First-principles data

DFT-r2SCAN gives Fe7ScZr in No. 8 a density of states N(E) averaged over approximately EF ± 0.2 eV of 0.553 states/eV per atom, a spin polarization ratio near the Fermi energy of -29.65 % and a highest spin moment of any atom of 2.566 Bohr magnetons.
TM predicts that Si2WZr2 in No. 127 (ε_biax = +0.8% in the (001) plane) has a density of states N(E) averaged over approximately EF ± 0.2 eV of 0.318 states/eV per atom, an E_strained − E_unstrained of 2.347 meV/atom and a mean in-plane stress σ∥ (positive = tensile) of 2.815 GPa.